Computed values

| formula | symmetry | case | theory | remark | result |
|---|---|---|---|---|---|
| Sn2ZrHfO8 | P-1, No. 2 | 1:1 superlattice | r²SCAN | - | directional harmonic mean hole mass ⟨1/mh*⟩⁻¹ 1.715 mₑ |
| CaC2-type BaO2 | - | - | PBEsol | - | electron effective mass 0.56 mₑ |
| SiGeN2O | Cm, No. 8 | 2:2 superlattice | PBEsol | - | directional harmonic mean hole mass ⟨1/mh*⟩⁻¹ 2.748 mₑ |
| MoGeSi | I4mm | - | PBEsol | - | E_f -0.40 eV atom⁻¹ |
| NbTaScLaO8 | Cm, No. 8 | 1:1 superlattice | PBE | doubtful: it includes the strain energy of another functional's geometry | E_f -3.05 eV atom⁻¹ |
| RuPtNi2Si4 | Pm | 1 + 1 superlattice | PBE | - | atomic volume 13.4 Å³/atom |
| K2ClI | R-3m, No. 166 | - | LDA | - | E_f -1.92 eV atom⁻¹ |
| Pd2Ni2SeSTe2 | P3m1 | 1 + 1 superlattice | PBEsol | - | D(E) averaged from about 0.4 eV below to about 0.4 eV above EF 0.600 states/eV per atom |
| antiperovskite Mn3GaC | Pm-3m | - | r²SCAN | - | theoretical bandgap 0.00 eV |
| CdMg3Se2S2 | Cm | 1 + 1 superlattice | PBE+D4 | - | directional harmonic mean hole mass ⟨1/mh*⟩⁻¹ 0.565 mₑ |
| GeC | - | 2D form | rev-vdW-DF2 | - | a 3.229 Å; nearest-neighbor distance averaged over all atoms 1.864 Å; z_max − z_min of the atomic positions 0.000 Å |
| Ga2AsP | P-4m2 | 2 + 2 superlattice | GFN1-xTB (tight binding) | - | shear modulus (VRH average) 32.21 GPa; VRH Young's modulus 82.53 GPa; Poisson's ratio (Voigt–Reuss–Hill average) 0.281; empirically predicted hardness HV 4.864 GPa; longitudinal wave speed cL in a polycrystal 4.910 km/s; isotropic aggregate VS 2.710 km/s |
| Fe2TmGe2 | I4/mmm, No. 139 | - | PBE | doubtful: the run may have ended in a false, metastable or unconverged electronic or spin state | E_f -0.37 eV atom⁻¹ |
| BiSbSeTe2 | - | 2D form | PBE+D3(BJ) | doubtful | electron affinity χ 4.31 eV |
| BiBa4Sb | P4/mmm, No. 123 | 2:2 superlattice | PET-OMAD-S (machine-learned potential) | - | shear modulus (VRH average) 13.92 GPa; VRH Young's modulus 34.77 GPa; Poisson's ratio (Voigt–Reuss–Hill average) 0.249; longitudinal wave speed cL in a polycrystal 2.685 km/s; isotropic aggregate VS 1.553 km/s; Debye temperature ΘD from the average sound velocity 147.4 K |
| Ti2TaNbRu4 | P4/mmm | - | MACE-MPA-0 (machine-learned potential) | - | E_f -0.52 eV atom⁻¹ |
| Pb4C2SnGe | P3m1 | 2 + 2 superlattice | LDA | - | atomic volume 24.3 Å³/atom |
| Sc2TaNbO8 | P2 | 1 + 1 superlattice | HSE03 | - | theoretical bandgap 5.19 eV |
| Ti2CuRuNi2Al2 | P4mm | 2 + 2 superlattice | LDA | - | total magnetic moment per atom 0.00 μB/atom |
| SnVSe2S2 | Pm, No. 6 | 1:1 superlattice | PBE+D3(BJ) | - | ρ_calc 5.085 g/cm3; nearest-neighbor distance averaged over all atoms 2.448 Å; a 5.703 Å; b-axis length 3.462 Å; lattice constant c 6.483 Å; β angle of the conventional unit cell 91.82 ° |
| AlCo2W | P4/mmm, No. 123 | - | PET-OMat-S (machine-learned potential) | - | E_f -0.14 eV atom⁻¹ |
| Ru2NbTi | P4/mmm, No. 123 | - | PBE | - | D(E) averaged from about 0.4 eV below to about 0.4 eV above EF 0.722 states/eV per atom |
| In2HgCdSc2C4 | P-4m2, No. 115 | 1:1 superlattice | MACE-MPA-0 (machine-learned potential) | - | E_f 0.84 eV atom⁻¹ |
| Ga3PAsSb | Cm, No. 8 | - | PBEsol | - | E_f -0.25 eV atom⁻¹ |